Calculated properties

r²SCAN+U and HSE06 gives Fe4LuBaO7 (space group No. 4) a max. thickness-shear k² of 8.4 %, a thin-film piezo coefficient e31f (max.) of 0.98 C/m² and an energy harvesting figure of merit in the optimum orientation of 6.6 GPa. r²SCAN and HSE06 gives Y15GdO24 (space group No. 5) a max. thickness-shear k² of 0.0 %, a thin-film piezo coefficient e31f (max.) of 0.00 C/m² and an energy harvesting figure of merit in the optimum orientation of 0 GPa. r²SCAN gives ZnS (space group No. 186) a max. thickness-shear k² of 0.3 %, a thin-film piezo coefficient e31f (max.) of 0.14 C/m² and an energy harvesting figure of merit in the optimum orientation of 0.25 GPa. r²SCAN predicts that CrN2 (space group No. 187) has a max. thickness-shear k² of 4.5 %, a thin-film piezo coefficient e31f (max.) of 1.71 C/m² and an energy harvesting figure of merit in the optimum orientation of 15.3 GPa.